HSE06 run on monoclinic zirconium dioxide in No. 14, C_O–Ti_Zr center, charge -1, spin 1/2, on the O site with 4 Zr at a mean 2.21 Å, about C1 symmetry, nucleus: Ti with 6 O at 1.91 to 2.42 Å and 1 C at 1.99 Å, part of the defect, 1.99 Å from the atom with the most spin (remark: transition-metal guests' couplings missed their lab check; this charge is never the stable one; the orbital term is left out, and may be large) finished: ⁴⁷Ti anisotropic hyperfine coupling b (A∥ = a + 2b) = -0.56 MHz